Simulation summary

## BiTiS2 (R-3m)
r2SCAN meta-GGA results
net magnetization: 0.00 Bohr magnetons per atom